Simulation summary

crystal  space group  case  theory  remark  result
trigonal Au1 Pt2  #164  -  PBE  without LO-TO splitting  top optical phonon 149 cm⁻¹
Ti3VC2N2  Cm  -2.4% biaxial strain in the (001) plane  GFN1-xTB (tight binding)  -  volume 8.7 Å³ per atom